In₄AlAsSb₄ in Imm2, (010) slab, 9.0 Å thick film / SevenNet-0+D3(BJ) (machine-learned potential) / surface energy γ: 0.5 J/m2
Ti2Ni, (101) film, about 14 Å thick ({310} on the underlying cubic axes), with Zr for the outermost Ti / HSE06 / theoretical band-gap energy: 0.0 eV